Computed values

formula & symmetry & case & method & remark & defect formation enthalpy ΔH$_f$ [eV] & observed \\
\hline
pyrite PdSe$_2$ & - & neutral Se-on-Pd antisite, 24-atom supercell, Pd-rich conditions & PET-MAD-S 1.6 (machine-learned potential) & - & 2.80 & - \\
rhombohedral K$_4$ZnPAs & R3m & neutral missing Zn atom, 28-site supercell, all Δμ = 0 relative to the elemental phases & GGA-PBEsol & - & 1.59 & - \\
rocksalt MgS & - & neutral S self-interstitial, 32-atom supercell, Mg-rich conditions & GGA-PBEsol & - & 5.54 & - \\
TiAl4 & Immm & neutral H interstitial, 35-atom cell, Al-rich & GGA-PBE & - & 0.02 & - \\
trigonal WMoSe$_2$Te$_2$ & P3m1 & neutral Mo-on-Te antisite (next to 3 Mo), 24-site supercell, all Δμ = 0 relative to the elemental phases & PET-OMat-S (machine-learned potential) & doubtful: it includes the strain energy of another functional's geometry & 3.91 & - \\
trigonal Nb$_2$W$_2$S$_5$Se$_3$ & P3m1 & neutral S-on-Se antisite (site 2 of 3), 48-site supercell, all Δμ = 0 relative to the elemental phases & DFT-LDA & doubtful: it includes the strain energy of another functional's geometry & -0.60 & - \\
monoclinic Sc$_4$In$_3$N$_7$ & C2/m & neutral missing In atom (site 2 of 2), 28-site supercell, all Δμ = 0 relative to the elemental phases & r²SCAN+rVV10 & doubtful: it includes the strain energy of another functional's geometry & 5.46 & - \\
monoclinic LiNaAg$_2$O$_2$ & C2/c & neutral Ag-on-Na antisite, 24-site supercell, all Δμ = 0 relative to the elemental phases & DFT-LDA & doubtful: it includes the strain energy of another functional's geometry & 1.88 & - \\
monoclinic InGa$_2$Al$_3$N$_6$ & Pm & neutral N-on-Al antisite (site 3 of 3), 24-site supercell, all Δμ = 0 relative to the elemental phases & MACE-MPA-0+D3(BJ) (machine-learned potential) & - & 9.02 & - \\
alpha-Ti & P6$_3$/mmc & neutral Ti vacancy, 36-site supercell, all Δμ = 0 relative to the elemental phases & PET-OMAD-S (machine-learned potential) & - & 2.02 & Ti (P63/mmc): vacancy formation energy = 1.27 eV \\
KNa4Ba & P-6m2 & neutral Ba-on-Na antisite (site 3 of 3), 36-atom cell, from the pure elements & GGA-PBEsol & - & 0.43 & - \\
monoclinic YSc$_2$InN$_4$ & C2/m & neutral missing In atom, 32-site supercell, all Δμ = 0 relative to the elemental phases & SevenNet-l3i5 (machine-learned potential) & - & 2.50 & - \\
MnBi$_2$Te$_4$ & - & neutral missing Te atom (next to 3 Mn) in a sheet, 28-site supercell, all Δμ = 0 relative to the elemental phases & GGA-PBEsol & - & 2.23 & - \\
trigonal NbSi$_2$ & P3$_2$12 & neutral missing Nb atom, 27-atom supercell, Nb-rich conditions & RPBE & doubtful: it includes the strain energy of another functional's geometry & 3.76 & - \\
trigonal TiMo$_3$S$_4$Te$_4$ & P3m1 & neutral Te-on-S antisite (site 1 of 4), 36-site supercell, all Δμ = 0 relative to the elemental phases & PET-OMAD-S (machine-learned potential) & doubtful: it includes the strain energy of another functional's geometry & 0.69 & - \\
hexagonal TaWTe$_4$ & P-6m2 & neutral Ta-on-W antisite, 24-site supercell, all Δμ = 0 relative to the elemental phases & rev-vdW-DF2 & - & -0.79 & - \\
orthorhombic Si$_2$GeSn & Pmm2 & neutral Si-on-Ge antisite, 32-site supercell, all Δμ = 0 relative to the elemental phases & DFT-LDA & - & 0.08 & - \\
trigonal Al$_5$GaN$_6$ & P31m & neutral Ga-on-Al antisite (site 1 of 2), 36-site supercell, all Δμ = 0 relative to the elemental phases & GGA-PBEsol & - & 1.81 & - \\
orthorhombic Zr$_2$HfTiO$_8$ & Immm & neutral Hf-on-Zr antisite, 36-site supercell, all Δμ = 0 relative to the elemental phases & revPBE & doubtful: it includes the strain energy of another functional's geometry & -0.10 & - \\
trigonal Sn$_2$Ge$_5$Si & P3m1 & neutral missing Sn atom (next to 4 Ge), 32-site supercell, all Δμ = 0 relative to the elemental phases & GGA-PBE & doubtful: it includes the strain energy of another functional's geometry & 1.23 & - \\
SnGe3Si2N8 & Pm & neutral Ge vacancy (site 3 of 3), 28-atom cell, from the pure elements & PBE+D3(BJ) & doubtful: it includes the strain energy of another functional's geometry & 7.73 & - \\
monoclinic AlCu & C2/m & neutral Cu-on-Al antisite, 36-atom supercell, Al-rich conditions & GGA-PBE & - & 0.09 & - \\
rhombohedral CdZnSi$_2$O$_6$ & R3 & neutral Cd-on-Zn antisite, 40-site supercell, all Δμ = 0 relative to the elemental phases & GGA-PBE & doubtful: it includes the strain energy of another functional's geometry & 1.22 & - \\
orthorhombic SiGe & Imm2 & neutral Ge-on-Si antisite (site 5 of 5), 30-atom supercell, Ge-rich conditions & GGA-PBEsol & - & 0.03 & - \\